Computed values

| Formula | Case | Theory | Remark | Energy relative to its polar form at -2 V/nm [meV per 10-atom cell] | Energy relative to its polar form at -1 V/nm [meV per 10-atom cell] | Energy relative to its polar form at -0.4 V/nm [meV per 10-atom cell] | Energy relative to its polar form at 0 V/nm [meV per 10-atom cell] | Energy relative to its polar form at 0.4 V/nm [meV per 10-atom cell] | Energy relative to its polar form at 1 V/nm [meV per 10-atom cell] |
|---|---|---|---|---|---|---|---|---|---|
| CuInP2S6-type monolayer of CuGaP2Se6 at the transition state of uniform reversal with its dipole like the polar form's | dipole pointing up, out-of-plane field D/ε0, positive pointing up, clamped ions | DFT (PBEsol) | not checked against measurements | 21.89 | 26.51 | 29.34 | 31.26 | 33.19 | 36.14 |